formula & space group & case & method & result & expt. \\
\hline
Zr6O2N & P-31m & on the lattice of Zr6C2N & r²SCAN & mean NN distance 2.327 Å; average O-site bond length (6 nearest neighbors) 2.354 Å & - \\
orthorhombic-I hafnium oxide & Pbca & [001], [010] shear strain component = +4.5% & M11 & calculated bandgap energy 11.8 eV & unstrained HfO2 (monoclinic, P21/c): band gap = 5.7 eV \\
Rh$_{3}$IrAl$_{4}$ & P4/mmm & - & MS2 & enthalpy of formation -1.1 eV per atom & - \\
ZrTa$_{2}$WC$_{4}$ & C2/m & - & SOGGA11 & enthalpy of formation -0.8 eV per atom & - \\
Cd$_{5}$BeS$_{5}$Te & P3m1 & - & GGA-PBEsol & lowest zone-center optical phonon frequency (negative if imaginary) 18.00 cm-1 & - \\
Cu$_{2}$SiSe$_{3}$ & Cc & under biaxial strain of +2.25% in the (010) plane & r²SCAN & distance from Si to its farthest first-shell neighbor 2.449 Å; (010) out-of-plane strain -1.556 % & - \\
RhPt3Cu2Al3 & Pmm2 & - & GGA-PBEsol & near-Fermi-level density of states (DOS, window half-width ≈ 0.2 eV) 0.435 states/eV per atom & - \\
ScLiHfSe$_{4}$ & Imma & - & PBEsol0 & calculated bandgap energy 2.2 eV & - \\